Formula & Symmetry & System & Functional & Lowest optical phonon frequency at Γ (imaginary shown as negative) [1/cm] \\
\hline
hafnium zirconium titanium sulfide (HfZrTi$_2$S$_8$) & P3m1 & -2% [11$\bar{2}$0] uniaxial strain & rVV10 & -44.19 \\